Simulation summary

We ran HSE on NbTaSi2C4 [P3m1] (-2.4% [11-20] uniaxial strain, lateral dimensions fixed) and found that its calculated VBM–CBM gap is 0.00 eV.
We ran GGA-PBEsol on MgZn2CdTe2Se2 [Pm] and found that its mean atomic volume is 27.6 Å³/atom.
When YScV2O8 [I-4] ((001)-plane biaxial strain: +1.5%, cell clamped out of plane) is calculated with HSE, the calculated minimum vertical band gap is 4.115 eV.
When Ca2ZnO3 [Pnma] is calculated with rigid-ion Morse (force field), the isotropic shear modulus μ (Hill approximation) is 54.66 GPa, the E_VRH is 141.4 GPa, the ν (Hill average) is 0.293, the isotropic aggregate VP is 6.592 km s⁻¹, the transverse sound velocity vt of the polycrystalline aggregate is 3.565 km s⁻¹ and the Debye characteristic temperature from elastic data is 511.0 K.
We ran GGA-PBEsol on AgInS2 [P3m1] and found that its density of states within about 0.2 eV of the Fermi energy is 0.177 states/eV per atom.
We ran GGA-PBEsol on Hf4N3O [Cmmm] and found that its heat of formation is -1.98 eV atom⁻¹.
When Zr2MgIn [I4/mmm] is calculated with GGA-PBEsol, the heat of formation is -0.21 eV atom⁻¹.
We ran HISS+SOC on K2PbSTe [P21/m] (shear strain of +1.2% between the [100] and [010] directions) and found that its calculated VBM–CBM gap is 1.57 eV.
We ran GGA-PBEsol on In2GaPSb2 [P3m1] and found that its mean atomic volume is 29.4 Å³/atom.
When Rb2InBiI6 [R3] is calculated with r²SCAN, the heat of formation is -1.16 eV atom⁻¹.
When Ca2PbCl6 [C2/m] (constrained to the Ca2PbBr6 lattice) is calculated with DFT-LDA, the calculated minimum vertical band gap is 3.752 eV.
When TiPtAl2 [P4/mmm] is calculated with HSE (remark: doubtful: it includes the strain energy of another functional's geometry), the heat of formation is -0.87 eV atom⁻¹.